Simulation summary

tetragonal Al2Ga2Sr [I4/mmm]; r2SCAN; r2SCAN resistivity of a square wire of width 8 nm at room temperature, including any spin-orbit correction: 38.9 micro-ohm cm; r2SCAN Drude scattering time τ of electrons at room temperature, including any SOC correction: 9.8 fs; Ziman resistivity ρe-ph at T = 77 K (r²SCAN plus SOC correction, if any): 4.36 micro-ohm cm; r2SCAN plasma frequency: 4.41 eV; temperature coefficient of the phonon-limited resistivity at room temperature (r2SCAN, with any spin-orbit correction): 0.362 % per K; resistivity along the most resistive direction divided by that along the least resistive (r²SCAN, any spin-orbit correction included): 2.80
monoclinic SnZr3O8 [P2], temperature: 300; r2SCAN; κL along c at room temperature (r2SCAN-BTE): 8.22 W/m·K
AgGaGeSe4 [I-4]; r2SCAN; calculated density: 5.26 g/cm^3; decomposition energy ΔEd (compound minus competing phases): -7 meV atom⁻¹; cohesive energy of the solid: 3.26 eV/atom [lab value: AgGaGeSe4 (tetragonal, I-42d): density 5.389 g/cm³ (calculated from X-ray cell)]
Gd3Ir7B2 [R-3m]; time-dependent r2SCAN; main peak position of the TDDFT energy-loss function: 34.0 eV